Simulation summary

Within r²SCAN+rVV10, Ba2Sc2O5 (P4/mmm) is found to have a hole mass (harmonic mean over directions) of 1.200 m_e.
Rb2CaHgF6 (Fm-3m) was studied in DFT (r2SCAN) (remark: doubtful), where its hole mass (harmonic mean over directions) equals 1.671 m_e.
monoclinic C$_{7}$H$_{8}$N$_{4}$Te (P2$_{1}$) was studied in rVV10 (remark: doubtful: the cell isn't fully relaxed), where its hole mass (harmonic mean over directions) equals 4.655 m_e.
triclinic C$_{4}$H$_{5}$N$_{3}$Se$_{5}$ (P$\bar{1}$) was studied in r²SCAN+D3(BJ), where its hole mass (harmonic mean over directions) equals 1.251 m_e.
orthorhombic CdHgMgTe$_{4}$Zn (Pmm2) (-2% uniaxial strain along [010]) was studied in mBJ, where its hole mass (harmonic mean over directions) equals 0.352 m_e.
Within DFT (r2SCAN), monoclinic HfO$_{8}$Si$_{3}$ (C2/m) is found to have a hole mass (harmonic mean over directions) of 1.526 m_e.
rhombohedral cesium hexafluorobromate (R$\bar{3}$m) was studied in DFT (r2SCAN) (remark: doubtful), where its hole mass (harmonic mean over directions) equals 5.757 m_e.
rhombohedral S$_{7}$SeSn$_{3}$Ti (R3m) (+2% uniaxial strain along [0001]) was studied in hybrid DFT (HSE06) (remark: doubtful: the k-points may have missed a band edge, or a crossing of bands), where its hole mass (harmonic mean over directions) equals 1.322 m_e.